Computed values

Within rev-vdW-DF2, O2 on Mo3Si(110) with Si termination and an O precoverage of 17.0 per nm² (periodic surface cell of 1.35 square nanometres) (remark: the surface itself rearranges; the layer rearranges into a lower form than its reference; an adsorbed state may be short-lived; it may split as it lands; the layer has a lower arrangement that the search missed; the search may have missed a lower arrangement of the layer; may include a further rebuilding of the surface) is found to have a closest O(ads)–Si(surf) contact of 1.64 Å and an O–O bond distance in the adsorbate of 1.58 Å.